First-principles data

According to PBEsol, a (11-20)-cut slab of Ag5Al (about 9 Å thick ({110} on the underlying cubic axes), with Au for the outermost Ag) (remark: doubtful: a label or description may not fit the structure that was computed) has a shortest interatomic distance between a substituted site and the remainder of the film of 2.569 angstrom.